A Ga atom (neighbours O at 1.84, 1.84 and 1.87 Å; H at 1.56 Å; nearest metal In at 2.99 Å; 1.56 Å from the defect) at interstitial H (charge -1; as H on metal; nearest metals Ga at 1.6 Å, Ga at 2.0 Å, Ga at 2.8 Å, Zn at 3.3 Å and In at 3.4 Å) in amorphous InGaZnO4 of low density (4.75 g/cm³) was studied in HSE06 on r²SCAN geometries (remark: such values missed their lab check; a learned potential made the glass; usually not the lowest form at this charge), where its ⁷¹Ga C_Q equals 20.4 MHz and its η$_Q$ equals 0.55.

A Ga atom (with a share of the trapped electrons; neighbours O at 1.88, 1.98 and 2.04 Å; nearest metal Ga at 2.63 Å; 1.52 Å from the defect) at an O vacancy (charge 0; the missing O was bonded to 3 Ga; nearest metals Ga at 1.5 Å, Ga at 1.6 Å, Ga at 2.5 Å, Ga at 3.3 Å and Ga at 3.3 Å) in Ga$_2$O$_3$ in the amorphous state was studied in LAK on r²SCAN geometries (remark: such values missed their lab check; a learned potential made the glass), where its ⁷¹Ga C_Q equals -30.4 MHz and its η$_Q$ equals 0.71.

Within r²SCAN with semicore states, a Ga atom (bonded to 4 O at 1.80 to 1.86 Å) in amorphous In-Ga-Zn oxide (In:Ga:Zn = 1:4:1) (defect-free, quenched sample 1) (remark: such values missed their lab check; a learned potential made the glass) is found to have a ⁷¹Ga C_Q of 12.7 MHz.

Within LAK on r²SCAN geometries, a Ga atom (bonded to 4 O at 1.82 to 1.93 Å) in In-Ga-Zn oxide (amorphous, 1:3:2 metal atomic ratio) (non-defective cell, melt-quench realization 5) (remark: such values missed their lab check; a learned potential made the glass) is found to have a ⁷¹Ga C_Q of -19.9 MHz.

Within LAK on r²SCAN geometries, a Ga atom (bonded to 4 O at 1.83 to 1.88 Å) (the lower in coupling of 2 such) in In-Ga-Zn oxide (amorphous, 1:2:1 metal atomic ratio) (non-defective cell, melt-quench realization 4) (remark: such values missed their lab check; a learned potential made the glass) is found to have a ⁷¹Ga C_Q of 11.4 MHz.

A Ga atom (bonded to 5 O at 1.84 to 2.05 Å) in In-Ga-Zn oxide (amorphous, 2:2:1 metal atomic ratio) (non-defective cell, melt-quench realization 1) was studied in r2SCAN (remark: such values missed their lab check; a learned potential made the glass), where its ⁷¹Ga C_Q equals -28.5 MHz and its η$_Q$ equals 0.32.

A Ga atom (bonded to 4 O at 1.85 to 1.89 Å) (the higher in coupling of 2 such) in amorphous In-Ga-O with In:Ga = 1:5 (non-defective cell, melt-quench realization 2) was studied in r²SCAN with semicore states (remark: such values missed their lab check; a learned potential made the glass), where its ⁷¹Ga C_Q equals 22.8 MHz.

A Ga atom (bonded to 4 O at 1.85 to 1.89 Å) in amorphous Ga-Zn oxide (Ga:Zn = 2:1) (defect-free, quenched sample 1) was studied in HSE06 on r²SCAN geometries (remark: such values missed their lab check; a learned potential made the glass), where its ⁷¹Ga C_Q equals -9.7 MHz.

Within HSE06 on r²SCAN geometries, a Ga atom (bonded to 4 O at 1.81 to 1.90 Å) in In-Ga-Zn oxide (amorphous, 3:2:1 metal atomic ratio) (non-defective cell, melt-quench realization 2) (remark: such values missed their lab check; a learned potential made the glass) is found to have a ⁷¹Ga C_Q of 18.5 MHz.

A Ga atom (bonded to 4 O; 3.36 Å from the defect) at an O vacancy (charge +2; the missing O was bonded to 2 In and 2 Zn; nearest metals Zn at 2.0 Å, In at 2.4 Å, In at 2.4 Å, Zn at 3.0 Å and Ga at 3.4 Å) in In-Ga-Zn oxide (amorphous, 1:1:2 metal atomic ratio) was studied in r2SCAN (remark: such values missed their lab check; a learned potential made the glass; includes a lasting rearrangement of the glass), where its ⁷¹Ga C_Q equals -19.6 MHz and its η$_Q$ equals 0.47.

Within LAK on r²SCAN geometries, a Ga atom (with a share of the trapped electrons; neighbours O at 1.88, 1.92 and 1.96 Å; nearest metal In at 2.78 Å; 1.61 Å from the defect) at an O vacancy (charge 0; the missing O was bonded to 2 In and 1 Ga; nearest metals Ga at 1.6 Å, In at 2.0 Å, In at 2.6 Å, In at 2.9 Å and In at 3.7 Å) in amorphous In-Ga-O with In:Ga = 3:1 (remark: such values missed their lab check; a learned potential made the glass) is found to have a ⁷¹Ga C_Q of -23.2 MHz and a η$_Q$ of 0.49.

Within HSE06 on r²SCAN geometries, a Ga atom (bonded to 5 O; 3.82 Å from the defect) at interstitial H (charge -1; as H on metal; nearest metals In at 1.8 Å, In at 2.5 Å, In at 2.9 Å, In at 3.2 Å and Zn at 3.3 Å) in In-Ga-Zn oxide (amorphous, 2:1:3 metal atomic ratio) (remark: such values missed their lab check; a learned potential made the glass; usually not the lowest form at this charge) is found to have a ⁷¹Ga C_Q of 21.0 MHz.

Within LAK on r²SCAN geometries, a Ga atom (bonded to 4 O; 3.34 Å from the defect) at interstitial H (charge +1; as a hydroxyl; nearest metals Ga at 2.4 Å, In at 2.7 Å, In at 2.8 Å, Ga at 3.1 Å and Ga at 3.3 Å) in amorphous In-Ga oxide (In:Ga = 1:1) (remark: such values missed their lab check; a learned potential made the glass; the sign means little, as η is near 1) is found to have a ⁷¹Ga C_Q of -4.0 MHz.